When N on O's site in amorphous In-Ga-Zn oxide (In:Ga:Zn = 2:2:1) (charge +1, as N bonded to an O, with O bonded to In at 2.12 Å, Ga at 2.19 Å, and N bonded to Ga at 1.96 Å, In at 2.14 Å, In at 2.16 Å) is calculated with r2SCAN meta-GGA (remark: a learned potential made the glass), the R_O-N is 1.473 Å, the harmonic frequency of the defect's highest localized mode with the host clamped is 853 1/cm, the net Bader charge of that oxygen atom is -0.85 e and the net Bader charge of that nitrogen atom is -0.87 e.

When a C atom (in C3H5O2; bonded to 2 O and C) of reacted EtCOOH (split into C3H5O2 (on Hf) and H (on O)) on monoclinic HfO2(-111) hydroxylated to 2.3 bridged and 2.3 terminal OH groups/nm² (coverage 0.76 per nm²) is calculated with r2SCAN ΔSCF on r2SCAN+rVV10 geometries (remark: not checked against measurements; other products may be lower; less sure, as electrons probably drifted into a level that the hole pulls down), the core-level C 1s binding-energy shift (relative to C bonded to 2 O and C in gaseous EtCOOH) is -1.20 eV and the final-state (screening) part of the C 1s shift (relative to C bonded to 2 O and C in gaseous EtCOOH) is -1.87 eV.